Simulation summary

LAK on r2SCAN geometries predicts that an O atom (bonded to 1 Ga and 3 Zn; 3.77 Å from the defect) at interstitial H (charge -1; as a hydroxyl; nearest metals Ga at 2.4 Å, Zn at 2.6 Å, Zn at 2.8 Å, In at 2.9 Å and Ga at 3.0 Å) in a-In–Ga–Zn–O with cation ratio In:Ga:Zn = 4:2:3 (remark: such values missed their lab check; a learned potential made the glass; metals trap two of the electrons, and in HSE06 such forms are almost never as stable as charge +1; the sign means little, as η is near 1) has a ¹⁷O quadrupole coupling C_Q (eQV_zz/h) of 3.20 MHz.

HSE06 (relaxed in HSE06) gives an intact O2 molecule in the interstitial space of amorphous In–Ga–Zn oxide (In/Ga/Zn = 2/1/1) (averaged over void-adjacent sites) (remark: a learned potential made the glass; not checked against measurements, and a related check on crystals missed) a transition level ε(0/2-) measured down from the CBM of 0.55 eV, a transition level ε(0/-) measured down from the CBM of 0.62 eV and a transition level ε(-/2-) measured down from the CBM of 0.49 eV.